Calculations on Sc at the Ga position next to a N self-interstitial in gallium mononitride (charge -1, atom: N with 1 N at 1.45 Å, 2 Ga at 1.80 to 2.17 Å and 1 Sc at 1.99 Å, part of the defect) with HSE06 ΔSCF on r2SCAN geometries (remark: such values missed their lab check) yield a N 1s core-level shift (CLS) referenced to the ideal bulk crystal of -1.09 eV.
With r2SCAN ΔSCF on r2SCAN+rVV10 geometries, we obtain for an N atom (bonded to N and C, and to Zr of the surface) of intact adsorbed benzotriazole on bare monoclinic ZrO2(-111) (coverage 0.75 per nm²) (remark: not checked against measurements; less sure, as electrons probably drifted into a level that the hole pulls down) a core-level N 1s binding-energy shift (relative to N bonded to N and C in gaseous benzotriazole) of 0.66 eV and a final-state (screening) part of the N 1s shift (relative to N bonded to N and C in gaseous benzotriazole) of -1.56 eV.
With HSE06 ΔSCF on r2SCAN+rVV10 geometries, we obtain for an N atom (in a molecule with no bond to the surface; bonded to 3 C; one of 2 alike) of intact adsorbed 1,3-dimethylimidazol-2-ylidene on α-cristobalite SiO2(101) surface with 2.4 OSi(CH3)3 and 2.4 OH groups per nm² (surface coverage 0.61 nm⁻²) (remark: not checked against measurements; one of several forms of this termination) a core-level N 1s binding-energy shift relative to N bonded to 3 C in gaseous IMe of 0.11 eV.
With PBEsol ΔSCF on r2SCAN geometries, we obtain for Sc at the Al position next to a N vacancy in aluminium nitride (charge +3, atom: N with 3 Al at 1.88 to 1.89 Å and 1 Sc at 2.00 Å, 2.0 Å from the defect) (remark: such values missed their lab check) a N 1s core-level shift (CLS) referenced to the ideal bulk crystal of 1.04 eV.
With r2SCAN ΔSCF on r2SCAN+rVV10 geometries, we obtain for an N atom (bonded to 2 H and C, and to Hf of the surface; donating an H bond to O) of intact adsorbed aniline on fluorinated (001) surface of monoclinic HfO2 with a bridging F coverage of 7.6 nm⁻² (surface coverage 0.95 nm⁻²) (remark: not checked against measurements; one of several forms of this termination; the surface is metastable, as it has a lower form) a N 1s core-electron binding energy shift ΔCEBE relative to N with 2 H and C as bonded neighbours in aniline vapour of 0.62 eV, an initial-state part of the N 1s shift (relative to N bonded to 2 H and C in gaseous aniline) of 1.91 eV and a final-state (screening) part of the N 1s shift (relative to N bonded to 2 H and C in gaseous aniline) of -1.29 eV.